Calculated properties

[r²SCAN+rVV10] NaFeO2·H2O (P212121): volume per atom = 9.9 Å³ per atom
[the RPA on formation and cohesion (on PBEsol's orbitals)] BeAlB (F-43m): E_coh (RPA) = 4.07 eV per atom, RPA formation energy = -0.10 eV per atom
[r²SCANh] LiInW2O8 (lithium indium tungstate) (P2): total magnetic moment per atom = 0.00 Bohr magnetons per atom
[DFT (PBE)] BaMnS3 (P63/mmc): volume per atom = 22.2 Å³ per atom
[r²SCAN+U] LiMn2GeO6 (P-1), element: Li: energy above hull after full Li removal = 113 meV per atom
[r2SCAN meta-GGA] Rb2PdTeO5 (Imma): volume per atom = 15.5 Å³ per atom
[r²SCAN+U] Cs4NiO5 (P-1): volume per atom = 24.6 Å³ per atom
[r2SCAN meta-GGA] double perovskite Gd2MgTiO6: highest magnetic moment on any atom = 6.85 μ_B, magnetisation μ_0M = 0.00 T, energy gain of the FM state over the most stable alternative spin configuration = -2 meV per magnetic atom
[r²SCAN linear response] ordered W0.6Mo0.4Cl3 (C2/m): Curie-Weiss temperature from linear response = -446 K
[DFT (PBE)] MgCoAl2 (P42/mnm): E_form = -0.28 eV per atom
[r²SCAN+rVV10] KIn3S4 (R-3m): total magnetic moment per atom = 0.00 Bohr magnetons per atom
[r2SCAN meta-GGA] LaCo4Zn (P-6m2): volumetric mass density = 8.16 g/cc, decomposition energy ΔE_d (compound minus competing phases) = 132 meV per atom, atomisation energy per atom = 4.04 eV per atom, electronic DOS g(E_F) = 0.84 per eV per atom